DFT results

* Si(100)-(2×1), with one OH and one H on each dimer, and every OH on the same side of the row, S atom (in COS; bonded to C) of reacted COS (inserted into a surface Si-Si bond), coverage 0.85 per nm²: r²SCAN ΔSCF on r²SCAN+rVV10 geometries (remark: not checked against measurements; the surface is metastable, as it has a lower form; other products may be lower; less sure, as electrons probably drifted into a level that the hole pulls down) core-level S 2p3/2 binding-energy shift (relative to S bonded to C in gaseous COS) -4.54 eV, final-state (screening) part of the S 2p3/2 shift (relative to S bonded to C in gaseous COS) -3.08 eV
* Ge vacancy near the interface of pseudomorphic Si0.5Ge0.5 on Si(001), distance into Si0.5Ge0.5 from interface 1: 7.7 Å, first coordination shell of 3 Ge and 1 Si: hybrid DFT (HSE06) (remark: one site in one model) net spin moment (charge state +1) 1 μB, shortest distance across the vacancy, Ge-Ge (charge state +1) 2.92 Å, largest Hirshfeld spin of one atom, on Ge (charge state +1) 0.31 μB